Calculated properties

Formula, System, Method, Nearest-neighbour distance from the molecule's Zr to surface W [Å], Nearest-neighbour distance from the molecule's N to surface W [Å], Vertical distance of the precursor's Zr above the undisturbed layer's highest heavy atom [Å], Bader net charge of the adsorbate [e]
bare W(110), "tetrakis(dimethylamido)zirconium adsorbed on a full inhibitor layer of (dimethylamino)trimethylsilane (bound by SiMe3(NMe2) → SiC5H14N* + ½ H2; 2.0 per nm²), less one molecule per cell,, 1.48 nm² cell", r²SCAN+rVV10, 2.82, 2.22, -2.2, -0.59